DFT results

compound, symmetry, method, remark, B/G, speed of sound (longitudinal) [km/s], transverse elastic wave velocity vt [km/s], average elastic wave velocity vm [km/s], Debye temperature [K], κ_min [W/(m·K)]
monoclinic Ni3Sb2Se2, No. 12, r2SCAN, "metallic, and in good metals electrons carry most of the heat", 2.16, 4.44, 2.38, 2.66, 302, 0.75
Sr2PtCuGa4, Amm2, r2SCAN, "metallic, and in good metals electrons carry most of the heat", 2.00, 3.80, 2.08, 2.32, 249, 0.58